Ba2YAsO6 [Fm-3m] by MS2 (remark: doubtful: it includes the strain energy of another functional's geometry) -> heat of formation -2.81 eV/atom
Nb6AlIn2C3 [Cm] by HSE -> heat of formation -0.60 eV/atom
A15 Cr3Ge, ε_biax = -2% in the (001) plane by HSE (remark: without LO-TO splitting) -> ω_max(Γ) 371 cm⁻¹
Rb4HICl2 [Cmmm] by r²SCAN (remark: doubtful: the cell and its end members may not have kept one structure) -> enthalpy of mixing ΔH_mix from the Cmmm end members Rb4HCl3 and Rb4HI3 3.385 meV/atom
In3PAs2 [I-4m2] by MS0 (remark: doubtful: the gap is so narrow that the bands may be inverted) -> hole effective mass (harmonic mean over directions) 0.051 m_0
CaPbF4 [P4/mmm] by PET-OMAD-S (machine-learned potential) -> modulus of rigidity (Hill average) 29.31 GPa, modulus of elasticity (Hill average) 78.00 GPa, highest phonon frequency at q = 0 for the cell used in the calculation 354.6 cm⁻¹, enthalpy of mixing ΔH_mix from the Fm-3m end members CaF2 and PbF2 17.46 meV/atom, polycrystalline Poisson's ratio ν (Hill average) 0.331, longitudinal sound velocity vl (polycrystalline) 4.429 km/s
HfTaInAl [P4mm] by PET-OMat-S (machine-learned potential) -> single-crystal elastic constant C44 69.86 GPa, polycrystalline Poisson's ratio ν (Hill average) 0.326, longitudinal sound velocity vl (polycrystalline) 4.091 km/s, polycrystalline shear wave velocity 2.079 km/s, Debye temperature ΘD from the average sound velocity 259.2 K
K2LiAgThO4 [Cm] by LDA (remark: doubtful: it includes the strain energy of another functional's geometry) -> heat of formation -2.27 eV/atom